Simulation summary

The metal atom (of those within 4 Å) whose 1s level changes most at an O vacancy (charge +2) in low-density amorphous InGaZnO4 (4.75 g/cm³) was studied in HSE06 on r2SCAN geometries (remark: such values missed their lab check, which had only other elements; a learned potential made the glass; some sites aren't minima in HSE06; some sites include a lasting rearrangement of the glass), where its ¹¹⁵In C_Q magnitude (mean of 14 In sites) equals 353 MHz, its smallest absolute ¹¹⁵In quadrupole coupling constant C_Q among 14 sites where the atom is In equals 186 MHz, its ¹¹⁵In C_Q magnitude (max. of 14 In sites) equals 646 MHz, its standard deviation (1σ) of the magnitude of the ¹¹⁵In quadrupolar coupling constant C_Q over 14 In sites equals 124 MHz and its average absolute ¹¹⁵In quadrupole coupling constant C_Q for the 4 sites where In is bonded to 5 O equals 234 MHz. Within HSE06 on r2SCAN geometries, a metal with a share of the trapped electrons at an O vacancy (charge 0) in amorphous In-Ga oxide (In:Ga = 2:1) (remark: such values missed their lab check, which had only other elements; a learned potential made the glass; some sites may ionize in a larger cell; some sites aren't minima in HSE06; some sites include a lasting rearrangement of the glass) is found to have a ¹¹⁵In C_Q magnitude (mean of 40 In sites) of 225 MHz, a smallest absolute ¹¹⁵In quadrupole coupling constant C_Q among 40 sites where the atom is In of 28 MHz, a ¹¹⁵In C_Q magnitude (max. of 40 In sites) of 424 MHz, a standard deviation (1σ) of the magnitude of the ¹¹⁵In quadrupolar coupling constant C_Q over 40 In sites of 95 MHz, an average absolute ¹¹⁵In quadrupole coupling constant C_Q for the 5 sites where In is bonded to 3 O of 296 MHz and an average absolute ¹¹⁵In quadrupole coupling constant C_Q for the 16 sites where In is bonded to 4 O of 242 MHz.